{"compound": "Y₇ScO₁₂", "space_group": "C2/c, #15", "method": "hybrid DFT (HSE06)", "calculated least direct gap [eV]": 5.54, "calculated band gap with spin-orbit coupling [eV]": 5.54}
{"compound": "GeH₃Cl", "space_group": "Cmc2₁, #36", "method": "hybrid DFT (HSE06)", "calculated least direct gap [eV]": 6.02}